- Zr8N7 in C2/m: a calculation of the electrons' pair interaction (RPA screening on LDA's bands) screened Coulomb interaction parameter μ 0.18